Zn2NiCoSc2 (Pmma), 2 + 2 superlattice by r2SCAN meta-GGA → density of electronic states g(E) within roughly 0.4 eV on either side of the Fermi level 0.798 states/eV per atom
V2TaZrGeSi (P4mm), 1 + 1 superlattice by WC → density of electronic states g(E) within roughly 0.4 eV on either side of the Fermi level 0.492 states/eV per atom
VTiB2 (Pmc21), 1 + 1 superlattice by DFT-LDA → density of electronic states g(E) within roughly 0.4 eV on either side of the Fermi level 0.439 states/eV per atom
trinickel carbide (P6322) by r2SCAN meta-GGA → density of electronic states g(E) within roughly 0.4 eV on either side of the Fermi level 0.654 states/eV per atom
V4CrZrC2 (Amm2), 1 + 1 superlattice by TM → density of electronic states g(E) within roughly 0.4 eV on either side of the Fermi level 0.725 states/eV per atom
SnHgSr2 (P4/mmm) by MS-PBEl → density of electronic states g(E) within roughly 0.4 eV on either side of the Fermi level 0.458 states/eV per atom
NiPdAl (P4/mbm), 1 + 1 superlattice by vdW-DF3-opt1 → density of electronic states g(E) within roughly 0.4 eV on either side of the Fermi level 0.540 states/eV per atom
IrFe3 (P63/mmc) by DFT-LDA → density of electronic states g(E) within roughly 0.4 eV on either side of the Fermi level 1.291 states/eV per atom
Al2Ag2La (I4/mmm) by WC → density of electronic states g(E) within roughly 0.4 eV on either side of the Fermi level 0.647 states/eV per atom
AlB2-type tantalum diboride by WC+SOC → density of electronic states g(E) within roughly 0.4 eV on either side of the Fermi level 0.332 states/eV per atom
discandium carbide (P-3m1) by BLYP → density of electronic states g(E) within roughly 0.4 eV on either side of the Fermi level 0.896 states/eV per atom
HfI2Cl (Ama2) by optPBE-vdW (remark: doubtful) → density of electronic states g(E) within roughly 0.4 eV on either side of the Fermi level 0.523 states/eV per atom
WFePt2 (P4/mmm) by DFT (PBEsol) → density of electronic states g(E) within roughly 0.4 eV on either side of the Fermi level 0.688 states/eV per atom, spin polarization near the Fermi level -31.77 %, maximum site-projected spin moment 2.914 μ_B, atomic orbital magnetic moment (most magnetic element) 0.070 μ_B, arithmetic mean of the Voigt and Reuss shear moduli 141.2 GPa, Hill-averaged Young's modulus 360.1 GPa
tungsten diboride (R-3m) by r2SCAN meta-GGA → density of electronic states g(E) within roughly 0.4 eV on either side of the Fermi level 0.157 states/eV per atom
PdCuHf2 (P21/m), 4 + 4 superlattice by MVS → density of electronic states g(E) within roughly 0.4 eV on either side of the Fermi level 0.528 states/eV per atom
PtYSiGe (Amm2), 1 + 1 superlattice by r2SCAN+rVV10 → density of electronic states g(E) within roughly 0.4 eV on either side of the Fermi level 0.295 states/eV per atom
Zn4Au6NbTa (P4/mmm), 2 + 2 superlattice by DFT (PBEsol) → density of electronic states g(E) within roughly 0.4 eV on either side of the Fermi level 0.407 states/eV per atom
TaBaO3 (Pm-3m) by HSE03 → density of electronic states g(E) within roughly 0.4 eV on either side of the Fermi level 0.212 states/eV per atom
Ni2YGe2 (P4/nmm) by DFT-LDA → density of electronic states g(E) within roughly 0.4 eV on either side of the Fermi level 0.557 states/eV per atom
LaDyCo4B2C2 (Amm2), 1 + 1 superlattice by HSE12 (remark: not the ground state) → density of electronic states g(E) within roughly 0.4 eV on either side of the Fermi level 0.231 states/eV per atom, spin polarization near the Fermi level 12.62 %, maximum site-projected spin moment 5.083 μ_B
Lu2BaO2 (I4/mmm) by SOGGA → density of electronic states g(E) within roughly 0.4 eV on either side of the Fermi level 0.570 states/eV per atom
Co2TiTa (Pmmm), 3 + 3 superlattice by r2SCAN meta-GGA → density of electronic states g(E) within roughly 0.4 eV on either side of the Fermi level 0.560 states/eV per atom, spin polarization near the Fermi level 54.78 %, maximum site-projected spin moment 1.702 μ_B
Sn4S5Se2Te (P3m1) by HSE06+D3(BJ) → density of electronic states g(E) within roughly 0.4 eV on either side of the Fermi level 0.093 states/eV per atom
CoPdNi6Ge4 (P4mm), 1 + 1 superlattice by EV93 → density of electronic states g(E) within roughly 0.4 eV on either side of the Fermi level 0.478 states/eV per atom
Al4RuOs (Pmc21), 1 + 1 superlattice by DFT-LDA → density of electronic states g(E) within roughly 0.4 eV on either side of the Fermi level 0.393 states/eV per atom
In4Sr3BaAs2P2 (Cm), 2 + 2 superlattice by DFT-LDA (remark: doubtful) → density of electronic states g(E) within roughly 0.4 eV on either side of the Fermi level 0.298 states/eV per atom
Ag3Ti (Pmmn) by MS0 → density of electronic states g(E) within roughly 0.4 eV on either side of the Fermi level 0.655 states/eV per atom
GaAuTa4 (I422) by v2-sregTM → density of electronic states g(E) within roughly 0.4 eV on either side of the Fermi level 0.625 states/eV per atom
MoNbB4 (P6/mmm), 2 + 2 superlattice by HSE06 hybrid DFT → density of electronic states g(E) within roughly 0.4 eV on either side of the Fermi level 0.338 states/eV per atom
GaHf2B (R3m) by MS-B86bl → density of electronic states g(E) within roughly 0.4 eV on either side of the Fermi level 0.744 states/eV per atom
scandium monobismuthide (P63/mmc) by WC → density of electronic states g(E) within roughly 0.4 eV on either side of the Fermi level 0.295 states/eV per atom
PtSi2 (Fm-3m) by r2SCAN meta-GGA → density of electronic states g(E) within roughly 0.4 eV on either side of the Fermi level 0.254 states/eV per atom